Computed values

Compound  System  Functional  Remark  Result
α-cristobalite SiO2(101) with 4.9 single silanols per nm²  etch step (*O)3Ge(OH) + HF(g) + H2O(g) → (*O)3GeF + H2O(g) + H2O(g) (HF replacing OH, with H2O as the proton's relay; Ge in place of the reacting Si atom), 1.63 nm² cell  r²SCAN+rVV10  -  calculated HOMO–LUMO gap of the thin slab before the step, including surface states 6.36 eV; calculated electronic gap of the thin product slab (surface states included, no gas-phase products present) 6.29 eV
gaseous Si(allyl)F3  name: (allyl)trifluorosilane  ωB97M-V//ωB97X-D3(BJ)  the ion is at best metastable  C 2p AO contribution to the excess-electron MO (optimized anion) 77 %; H 1s AO contribution to the excess-electron MO (optimized anion) 8 %; Si 3s AO contribution to the excess-electron MO (optimized anion) 6 %; r_rms (added-electron orbital, anion at its optimized geometry) 1.7 angstrom